First-principles data

At the r2SCAN+rVV10 level, Be2Te7Cl6 (Pnnm) shows a shear modulus μ of 8.3 GPa, a tensile modulus of 22.1 GPa, a Poisson's ratio σ of 0.33, a volumetric mass density of 4.24 g/cm3, an incompressibility K of 21.3 GPa and a universal anisotropy index A^U of 1.0.
At the r²SCAN level, Mg3PdZn2 (P4/mmm) shows a shear modulus μ of 34.7 GPa, a tensile modulus of 89.4 GPa, a Poisson's ratio σ of 0.29, a volumetric mass density of 5.13 g/cm3, an incompressibility K of 69.7 GPa and a universal anisotropy index A^U of 3.2.
At the r2SCAN+U level, MnPO4 (C2/c) shows a shear modulus μ of 62.9 GPa, a tensile modulus of 153 GPa, a Poisson's ratio σ of 0.22, a volumetric mass density of 3.76 g/cm3, an incompressibility K of 75.2 GPa and a universal anisotropy index A^U of 1.2. As measured, MnPO4 (purpurite, Pnma) has a density of 3.4 g/cm³.
At the r²SCAN level, YRh3Ge2 (P6/mmm) shows a shear modulus μ of 94.9 GPa, a tensile modulus of 241 GPa, a Poisson's ratio σ of 0.27, a volumetric mass density of 8.95 g/cm3, an incompressibility K of 171 GPa and a universal anisotropy index A^U of 0.08.
According to r2SCAN+U, Cs2V4O9 (I-42d) has a shear modulus μ of 20.2 GPa, a tensile modulus of 52.3 GPa, a Poisson's ratio σ of 0.30, a volumetric mass density of 4.06 g/cm3, an incompressibility K of 41.6 GPa and a universal anisotropy index A^U of 1.2.
At the r2SCAN+U level, MnTiF6 (R-3) shows a shear modulus μ of 21.3 GPa, a tensile modulus of 41.9 GPa, a Poisson's ratio σ of -0.02, a volumetric mass density of 3.21 g/cm3, an incompressibility K of 9.6 GPa and a universal anisotropy index A^U of 5.0. As measured, MnTiF6 (VF3 type, R-3c) has a density of 3.09 g/cm³ (powder, X-ray density).
At the r²SCAN level, Sr2Mg6Zn3 (P-62m) shows a shear modulus μ of 8.0 GPa, a tensile modulus of 22.3 GPa, a Poisson's ratio σ of 0.39, a volumetric mass density of 3.04 g/cm3, an incompressibility K of 34.1 GPa and a universal anisotropy index A^U of 6.0.
According to r2SCAN+U, Mn3V2Si3O12 (P-1) has a shear modulus μ of 63.0 GPa, a tensile modulus of 167 GPa, a Poisson's ratio σ of 0.33, a volumetric mass density of 4.34 g/cm3, an incompressibility K of 162 GPa and a universal anisotropy index A^U of 0.05.